First-principles data

We ran r2SCAN+rVV10 on an I-42d AgAlSe<sub>2</sub>(101)/F-43m CdSe(110) junction and found that its work of separation is 0.37 J/m², its shortest distance across is 2.42 Å and its interface dipole is 0.36 eV.